| compound | system | functional | shortest bond from adsorbate N to surface Ru [Å] |
|---|---|---|---|
| HNEtMe adsorbed on Ru(0001), with a quarter layer of O in hcp hollows (2×2) | non-dissociative adsorption, θ = 0.99 nm⁻² | vdW-DF2 | 2.42 |